V4SO7 (space group Imm2), close pair | OFR2 (remark: doubtful: it includes the strain energy of another functional's geometry) | energy of the pair relative to the two isolated defects -0.062 eV
GeGaSbSe, isolated sheet | GGA-PBEsol (remark: doubtful) | electron affinity (EA) 4.24 eV